[vdW-DF] SeTeV, two-dimensional structure, parallel-stacked bilayer, Se on top of Te: net magnetization = 0.3 μ_B/atom
[HSE06 hybrid DFT] S2Zr, two-dimensional structure, 180°-twisted bilayer, S-on-S stacking: computed band gap E_g = 1.7 eV